RuIr3 in Pmmm / r2SCAN+SOC / near-Fermi-level density of states (DOS, window half-width ≈ 0.2 eV): 0.920 states/eV per atom / average band velocity magnitude at E_F: 5.209 10⁵ m/s / E − E(I4/mmm): 8.84 meV per atom
Pb2HgSn3Se6 in C2/m, -1% uniaxial deformation along [010] / HSE / calculated energy gap: 0.5 eV
K2MgBrClI2 in Immm / PET-MAD-S 1.6+D3(BJ) (machine-learned potential) / formation enthalpy: -2.0 eV/atom
Ba2SnI6 in C2/m, constrained to the Sr2SnI6 lattice / r2SCAN+rVV10 (remark: without LO-TO splitting) / highest phonon wavenumber at q = 0 (without LO–TO splitting): 130 cm-1
YNaSTe in R3m, on the lattice of YInSTe / HSE / calculated energy gap: 2.2 eV
NbAl in C2/m / HSE / average volume per atom: 17 Å³ per atom
Ca2ZrTiO6 in C2/m, constrained to the Sr2ZrTiO6 lattice / r2SCAN+D3(BJ)-ATM / lowest Γ-point phonon frequency excluding acoustic modes (imaginary reported as negative): -52.19 cm-1 / mean electronic dielectric constant ε_∞: 4.879 / n_∞ (orientational average): 2.209
Rb2PdF5 in P4/mmm, at p = 5 GPa / SOGGA / near-Fermi-level density of states (DOS, window half-width ≈ 0.2 eV): 0.062 states/eV per atom